First-principles data

Crystal, Symmetry, Case, experiment, Theory, Remark, Result
In3AlGa2Se6, -, "nanosheet, +1.2% biaxial strain in its plane", -, DFT-PBEsol, -, theoretical electronic band gap 1.53 eV
rhombohedral CuAlTi2O6, R3, "+2.4% biaxial strain in the (0001) plane, other dimensions held", -, DFT-r2SCAN, -, strain energy 18.58 meV/atom; direction-averaged in-plane stress σ_ip (positive for tension) 12.05 GPa
LaFe2Ge2, I4/mmm, -, -, AM05, -, average DOS within approximately ±0.2 eV of the Fermi level 0.772 states/eV per atom
cubic potassium tantalate, Pm-3m, "+3% uniaxial strain along [110], other dimensions held", "unstrained KTaO3 (perovskite, Pm-3m): band gap = 3.6 eV", HSE06@PBE, -, theoretical electronic band gap 3.81 eV
rhombohedral Ga5BN6, R3, -, -, mBJ, -, m_e* 0.28 mₑ
monoclinic CuGaW2O8, P2, -, -, CHGNet 0.3.0 (machine-learned potential), -, lowest optical phonon frequency at Γ (imaginary shown as negative) 87.63 cm⁻¹
Ag2S, Pn-3m, -, -, PBE+D3, doubtful, C44 4.38 GPa; Voigt-Reuss-Hill Poisson ratio ν_VRH 0.476
cubic strontium zirconate, -, -, -, PW91, doubtful, harmonic average of the effective mass of holes over crystal directions 1.284 mₑ
orthorhombic Pb2BiTaO6, Amm2, -, -, HSE06@PBE, -, theoretical electronic band gap 2.37 eV
tetragonal Cd7Pb, P4/mmm, -, -, DFT-PBEsol, -, lowest optical phonon frequency at Γ (imaginary shown as negative) 30.19 cm⁻¹
Sn3Si5, R3m, -1% biaxial strain in the (0001) plane, -, PET-OMat-S (machine-learned potential), -, strain energy 2.316 meV/atom; direction-averaged in-plane stress σ_ip (positive for tension) -1.435 GPa
InS, -, "sheet, on the lattice of InSe", -, HSE06@PBE, -, theoretical E_g^dir 1.745 eV
Hf2Ti3N5, Immm, -0.8% biaxial strain in the (001) plane, -, DFT-r2SCAN, -, length of lattice vector a 3.065 Å; unit cell dimension b 4.337 Å; c-axis length 15.49 Å; ρ 9.202 g/cm3; mean nearest-neighbour distance 2.144 Å; shortest center-to-vertex distance in the Hf coordination polyhedron 2.169 Å
monoclinic FePtGeSi, P2_1, -, -, PET-OMat-S (machine-learned potential), -, volume per atom 13.8 Å³ per atom
monoclinic TaMo5N6, C2/m, +1% biaxial strain in the (001) plane, -, DFT (LDA), -, average DOS within approximately ±0.4 eV of the Fermi level 0.412 states/eV per atom; strain energy 4.119 meV/atom; direction-averaged in-plane stress σ_ip (positive for tension) 7.227 GPa
orthorhombic GaAl2As3, Imm2, -2.4% uniaxial strain along [100], -, MACE-MPA-0 (machine-learned potential), -, volume per atom 23.3 Å³ per atom